Calculated properties

Formula  Space group  System  Theory  Remark  Result
SrScSn2Si2  Amm2  -1.5% biaxial strain in the (001) plane, other dimensions held  PET-OMat-S (machine-learned potential)  -  elastic strain energy 4.628 meV per atom; average in-plane stress (tensile positive) -2.130 GPa
WPN3  Amm2  +1% biaxial strain in the (010) plane  PET-OMAD-S (machine-learned potential)  -  elastic strain energy 3.581 meV per atom; average in-plane stress (tensile positive) 4.257 GPa
fluorite CdF2  Fm-3m  +2.4% biaxial strain in the (111) plane  DFT (LDA)  -  elastic strain energy 4.836 meV per atom; average in-plane stress (tensile positive) 2.707 GPa
BeZnSeTe  P3m1  +1.5% biaxial strain in the (0001) plane, other dimensions held  DFT-PBE  -  elastic strain energy 4.133 meV per atom; average in-plane stress (tensile positive) 1.926 GPa
GeSiO4  C222_1  +2.4% shear strain between [010] and [100]  DFT-PBE  -  elastic strain energy 0.697 meV per atom; shearing stress (τ) 0.629 GPa
In4Se3S  Pm-3m  +3% uniaxial strain along [111], other dimensions held  DFT-PBEsol  doubtful  elastic strain energy 4.697 meV per atom
Ti6GaPb  P-6m2  +1% uniaxial strain along [11-20]  DFT (r2SCAN)  -  elastic strain energy 0.209 meV per atom; uniaxial stress (+ tensile, − compressive) 0.506 GPa
YPtSb  F-43m  +2% biaxial strain in the (001) plane, other dimensions held  DFT-PBEsol  -  elastic strain energy 13.94 meV per atom; average in-plane stress (tensile positive) 4.513 GPa